formula	method	result
atom of antimony migrating across linkage 5 (Si²⁺-O-Si⁴⁺, bond angle of 130 degrees) at the -1.2%-strained model A interface between Si(111) and SiO<sub>2</sub>	HSE06 hybrid DFT	E<sub>form</sub> vs. the atom in crystalline Si 2.65 eV; reaction energy ΔE for the diffusion step -0.140 eV; migration barrier 0.48 eV
silicon atom hopping along the O-Si⁴⁺-O linkage at a rough interface between Si(001) and SiO<sub>2</sub> (around site 8, Si-O-Si bond angles of 128° and 133°) at a strain of +3.0%	r2SCAN (VASP, on a learned potential's structure)	E<sub>form</sub> vs. the atom in crystalline Si 2.32 eV
Ge migration along the Si⁰-Si²⁺-O path at the Si(001)/SiO<sub>2</sub> interface under +1.4% strain (model B, entry 46, Si-Si bond length 2.34 Å, Si-O-Si bond angle 150°)	HSE06 hybrid DFT	E<sub>form</sub> vs. the atom in crystalline Si 4.38 eV
As hop along an interfacial Si(III)-O-Si(III) unit in Si(001)/SiO<sub>2</sub> with interface roughness (across site 21, bridge angle 146°)	r2SCAN (CP2K, relaxed, arrangements: 3, cutoff ry: 1400, force limit: 0.02, spin orbit: False)	E<sub>form</sub> vs. the atom in crystalline Si 3.80 eV
B hopping along Si⁰-Si¹⁺-O at a Si(001)/SiO2 interface, model A (entry 29: Si-Si 2.37 Å, Si-O-Si 141°) at -1.2% strain	r2SCAN (VASP, relaxed, arrangements: 3, force limit: 0.01)	E<sub>form</sub> vs. the atom in crystalline Si 2.81 eV
O migration along the Si⁰–Si¹⁺–O path at the Si(001)/SiO<sub>2</sub> interface (model A, entry 16, Si–Si bond length 2.34 Å, Si–O–Si bond angle 139°)	r2SCAN (CP2K, relaxed, arrangements: 3)	E<sub>form</sub> vs. the atom in crystalline Si -0.36 eV
S migration along O–Si⁴⁺–S (path ending at S substituting for O) in amorphous SiO<sub>2</sub> (model A, site 79, Si–O–Si angles 137° and 138°)	HSE06 (CP2K, on relaxed structures, cutoff ry: 1400, force limit: 0.02)	E<sub>form</sub> vs. the atom in crystalline Si 0.69 eV